Computed values

| crystal | symmetry | system | theory | remark | result |
|---|---|---|---|---|---|
| CoPt5 | P4/mmm, No. 123 | - | SevenNet-0 (machine-learned potential) | - | E_form 0.0 eV/atom |
| MnFeSi | P-62m, No. 189 | - | hybrid DFT (HSE06) | doubtful: it includes the strain energy of another functional's geometry | E_form -0.1 eV/atom |
| L12 Pt3Ag | Pm-3m, No. 221 | Fe at the Ag position (Fe_Ag), substitution level 1/8 | hybrid DFT (HSE06) | doubtful | substitution energy E_sub -1.8 eV |
| Th2NBiO | I-4m2, No. 119 | - | DFT (r2SCAN) | - | atomic volume 22 Å^3/atom |